First-principles data

[transition-state theory on optB88-vdW//r2SCAN+rVV10] methylated a-SiO2 slab modeling SiOCH, bearing 2.8 Si-CH3 groups and 1.4 OH groups per nm², reaction O-H* + Hf(NMe2)4 → O-Hf(NMe2)3* + HNMe2 (Hf(NMe2)4 = tetrakis(dimethylamido)hafnium) at a full inhibitor layer of acetic acid (bound by AcOH + OH* → C2H3O2* + H2O; 0.7 per nm²), 1.45 nm² supercell, gas pressure 10 Pa (remark: not checked against measurements; from a constrained structure, not a true saddle; one patch of a glass that a learned potential made; the slab may have a lower form; the top may be a constrained point on the way into the layer; with estimated vibrations): Arrhenius activation energy of the reaction from the adsorbed state (250 °C) = 0.55 eV, log10 of the rate constant of the reaction from the adsorbed state in s⁻¹ (250 °C) = 4.6, log10 of the reverse rate constant in s⁻¹ (250 °C) = 0.3, log10 of the reaction probability per collision (250 °C) = -5.1